Simulation summary

Q: What does DFT (LDA) give for Br on the O site (site 1 of 3) in SO3 (No. 14) (site fraction 1/24)?
A: The net spin magnetisation per cell is 1 μ_B and the maximum spin magnetic moment on a single atom is 0.180 μ_B.

Task: estimate the GLLB-SC result for Y2SSe2 (Immm).
Answer: m_h* (harmonic average over directions) 0.501 m0

Task: estimate the TM result for Cd on the Pd site in TiPt9Pd2 (No. 123) (site fraction 1/4).
Answer: electronic DOS in a window of about ±0.4 eV centered on the Fermi energy 1.003 states/eV per atom

Q: What does HISS give for FePd3Cu (Cmcm)?
A: The theoretical VBM–CBM gap is 0.00 eV.

Task: estimate the DFT-r2SCAN result for a neutral C interstitial in Mg6GaSn (P4/mmm) (32-atom cell).
Answer: electronic DOS in a window of about ±0.4 eV centered on the Fermi energy 0.344 states/eV per atom

Task: estimate the DFT-PBEsol result for a neutral missing Cd atom (site 3 of 3) in Cd3ZnS2Te2 (No. 156) (supercell of 32 atoms) (remark: doubtful).
Answer: net spin magnetisation per cell 0.114 μ_B and maximum spin magnetic moment on a single atom 0.021 μ_B

Task: estimate the PET-OMAD-S (machine-learned potential) result for P on the N site (next to 6 Ta) in Ta2MoN3 (No. 187) (site fraction 1/12).
Answer: ΔE_sub 3.13 eV

Q: What does DFT (LDA) give for Zn4NiP7 (No. 1) (closely spaced dopants)?
A: The theoretical energy gap between occupied and unoccupied states is 0.000 eV.

Task: estimate the DFT-PBEsol result for the (100) face of CaLa2Ni2 (No. 65) (film thickness 8.3 Å).
Answer: electronic DOS in a window of about ±0.2 eV centered on the Fermi energy 1.008 states/eV per atom

Q: What does DFT-HSE06 give for δ′-NbN?
A: The electronic DOS in a window of about ±0.4 eV centered on the Fermi energy is 0.143 states/eV per atom.

Task: estimate the DFT-r2SCAN result for Ca4Zr3TaN8 (No. 166).
Answer: electronic DOS in a window of about ±0.4 eV centered on the Fermi energy 0.130 states/eV per atom

Task: estimate the MS-B86bl result for a neutral missing Ag atom in BaAg2Al2 (No. 139) (25-atom simulation cell, with respect to the elemental phases) (remark: doubtful: it includes the strain energy of another functional's geometry).
Answer: formation energy E_f 1.02 eV